Formula  Space group  System  Functional  Thermopower S with 1e+18 carriers/cm³ at 900 K [uV/K]  Thermopower S with 1e+19 carriers/cm³ at 900 K [uV/K]  Thermopower S with 1e+20 carriers/cm³ at 900 K [uV/K]  Thermopower S with 1e+21 carriers/cm³ at 900 K [uV/K]
rhombohedral BaNb2O3(AsO4)2  R-3m  CB electrons  HSE06+SOC  -711  -514  -324  -183